K5Te3 (I4/m, No. 87), compare: mixture | PBEsol against the same mixture relaxed again | formation energy with respect to competing phases (PBEsol): -5 meV/atom
SrRh6As4 (P-6m2, No. 187), compare: mixture | PBEsol against the same mixture relaxed again | formation energy with respect to competing phases (PBEsol): -32 meV/atom
HgCo2S4 (Fd-3m), compare: mixture | PBEsol against the same mixture relaxed again | formation energy with respect to competing phases (PBEsol): 17 meV/atom
ZrNb3C4 (R-3m), compare: mixture | PBEsol against the same mixture relaxed again | formation energy with respect to competing phases (PBEsol): 13 meV/atom